Computed values

## Sc₃Mg₃RhPd₂ (P-62m, No. 189)
DFT-r2SCAN results
total magnetic moment per atom: 0.0 μ_B/atom

## L12 yttrium trialuminide
DFT-r2SCAN results
total magnetic moment per atom: 0.0 μ_B/atom

## Na4Tl15Te20 (I4)
r²SCAN+rVV10 results
total magnetic moment per atom: 0.0 μ_B/atom

## SiSeS (I212121)
DFT-r2SCAN results
total magnetic moment per atom: 0.0 μ_B/atom